DFT results

r²SCAN ΔSCF on r²SCAN+rVV10 geometries predicts that an O atom (bonded to H and O, and to Zr of the surface; donating an H bond to O) of intact adsorbed H2O2 on hydroxyl-covered monoclinic ZrO₂(1̄11) with a bridging OH density of 4.5 × 10¹⁴ cm⁻² (adsorption density 0.75 nm⁻²) (remark: its lab check passed, but had no case like this; at best metastable, as a reacted form is lower; a bond of the surface opens) has an initial-state component of the O 1s binding energy shift with respect to the substrate line of 2.10 eV.

r²SCAN ΔSCF on r²SCAN+rVV10 geometries predicts that an O atom (in H5O3Si2; bonded to 2 O) of the adsorbed product of the step O-SiH2(SiH3)* + O3 → O-SiH(SiH3)(OOOH)* (earlier: Si3H8 binds at O-H and loses SiH3 as SiH4) on (101) surface of α-cristobalite SiO₂ with a single-silanol density of 4.9 nm⁻² (adsorption density 0.61 nm⁻²) (remark: its lab check passed, but had no case like this; the product may have lower forms) has an initial-state component of the O 1s binding energy shift with respect to the substrate line of 3.10 eV.

r²SCAN ΔSCF on r²SCAN+rVV10 geometries predicts that an O atom (bonded to Mo) of intact adsorbed MoO2Cl2 on bare (111) surface of cubic bixbyite In₂O₃ (adsorption density 0.56 nm⁻²) (remark: not checked against measurements; at best metastable, as a reacted form is lower) has an O 1s binding-energy shift excluding final-state relaxation, relative to O bound to Mo in gaseous MoO₂Cl₂ of -0.24 eV.

r²SCAN ΔSCF on r²SCAN+rVV10 geometries gives an O atom (in CO; bonded to C) of reacted CO (inserted into a surface Si-Si bond) on Si(111)-2×2 with adatoms plus rest atoms, clean (adsorption density 0.65 nm⁻²) (remark: not checked against measurements; the real surface's full reconstruction is left out; other products may be lower) an O 1s binding-energy shift excluding final-state relaxation, relative to O bound to C in gaseous CO of -1.85 eV.